First-principles data

| compound | case | theory | remark | result |
|---|---|---|---|---|
| polar o-phase (Pca21) Hf0.5Zr0.5O2 (111) film with 8 layers of metal ions and vacuum on both sides | polar axis c, Hf and Zr in alternate planes, with 1 × (F⁻ added on the positive face and O replaced by F on the negative face) per 45 Å² cell | r2SCAN+rVV10 | not checked against measurements | effective co-ordination number of cation layer 1, counting inwards from the face with positive bound polarisation charge 5.8; effective co-ordination number of cation layer 2, counting inwards from the face with positive bound polarisation charge 6.7; effective co-ordination number of cation layer 3, counting inwards from the face with positive bound polarisation charge 6.8; effective co-ordination number of cation layer 4, counting inwards from the face with positive bound polarisation charge 6.8; effective co-ordination number of cation layer 5, counting inwards from the face with positive bound polarisation charge 6.8; effective co-ordination number of cation layer 6, counting inwards from the face with positive bound polarisation charge 6.8 |
| polar o-phase (Pca21) ZrO2 (111) film with 5 layers of metal ions and vacuum on both sides | polar axis c, with 1 × (NH2⁻ added on the positive face and H⁺ added on the negative face) per 46 Å² cell | r2SCAN+rVV10 | not checked against measurements | effective co-ordination number of cation layer 1, counting inwards from the face with positive bound polarisation charge 6.0; effective co-ordination number of cation layer 2, counting inwards from the face with positive bound polarisation charge 6.7; effective co-ordination number of cation layer 3, counting inwards from the face with positive bound polarisation charge 6.8; effective co-ordination number of cation layer 4, counting inwards from the face with positive bound polarisation charge 6.7; effective co-ordination number of cation layer 5, counting inwards from the face with positive bound polarisation charge 5.8 |